According to HSE06, a substitutional tellurium impurity at the oxygen site (Te_O) in monoclinic O2Zr (charge +1, spin 1/2, on the O site with 3 Zr at a mean 2.09 Å, about C1 symmetry, nucleus: Zr with 6 O at 2.04 to 2.31 Å and 1 Te at 2.71 Å, 2.71 Å from the atom with the most spin) (remark: this charge is never the stable one; the isotropic part is numerically unsure by about 3 MHz; the isotropic part lacks core polarization) has a zirconium-91 principal hyperfine coupling (smallest in magnitude) of -46.0 MHz, a zirconium-91 principal hyperfine coupling (intermediate in magnitude) of -49.7 MHz and an A(⁹¹Zr) principal value (largest in magnitude) of -89.2 MHz.

According to HSE06, a substitutional yttrium impurity at the hafnium site (Y_Hf) in hafnium zirconium oxide HfZrO4 [No. 7] (polar orthorhombic phase, Hf and Zr in alternate (001) planes, charge 0, spin 1/2, about C1 symmetry, nucleus: Zr with 7 O at 2.05 to 2.23 Å, 3.16 Å from the atom with the most spin) (remark: a lower, rearranged state exists; the defect's images may have set the spin's place; the isotropic part is numerically unsure by about 3 MHz; the isotropic part lacks core polarization) has a zirconium-91 principal hyperfine coupling (smallest in magnitude) of 2.80 MHz, a zirconium-91 principal hyperfine coupling (intermediate in magnitude) of 3.66 MHz and an A(⁹¹Zr) principal value (largest in magnitude) of 4.04 MHz.